{"formula": "AuAg14Zn", "sg": "Amm2", "case": "neutral H interstitial, 32-atom cell, from the pure elements", "xc": "LDA", "remark": "doubtful: it includes the strain energy of another functional's geometry", "formation energy [eV]": 0.10}
{"formula": "TiCo₂Ni₃Al₄", "sg": "P4mm", "case": "Pb substitutional on Al (site 3 of 4), 1 in every 16 substituted", "xc": "r2SCAN", "lattice constant a [Å]": 2.850, "lattice constant c [Å]": 14.93, "mean distance from the doped site to its 8 nearest neighbours [Å]": 2.628, "change in volume per atom [%]": 2.363}
{"formula": "SrCa₈Sb₆", "sg": "R-3", "case": "neutral missing Sb atom, simulation box of 30 atoms", "xc": "DD-RSH-CAM", "computed widest gap near the Fermi level [eV]": 0.603, "computed gap between filled and empty levels [eV]": 0.355, "net spin moment of the cell [μB]": 1, "largest spin moment on one atom [μB]": 0.097}
{"formula": "La₂ScPt₄Al₃", "sg": "P-4m2", "case": "neutral missing Pt atom (site 1 of 3), simulation box of 30 atoms", "xc": "PBEsol", "density of states within about 0.4 eV of the Fermi level [states/eV per atom]": 0.722}
{"formula": "Hf₂Ta₂WC₅", "sg": "R-3m", "xc": "r2SCAN", "density of states within about 0.4 eV of the Fermi level [states/eV per atom]": 0.266}
{"formula": "Ag₂GeSSe₂", "sg": "Cmc2₁", "case": "In substitutional on Ge, 1 in every 6 substituted", "xc": "HSE06", "remark": "doubtful: it includes the strain energy of another functional's geometry", "substitution energy [eV]": 0.05}
{"formula": "Pb4Zr3TiO12", "sg": "Cm", "case": "S substituting for O (site 2 of 7), 4.17% S", "xc": "HSE06", "computed widest gap near the Fermi level [eV]": 3.046, "computed gap between filled and empty levels [eV]": 3.046}
{"formula": "Y₂CoZn", "sg": "Fm-3m", "xc": "LDA", "remark": "doubtful: it includes the strain energy of another functional's geometry", "formation energy [eV per atom]": -0.22}